PBE gives the Gd-Ir-Ga compound Gd<sub>2</sub>Ir<sub>3</sub>Ga (R-3m, No. 166) a volume of 18 Å³/atom.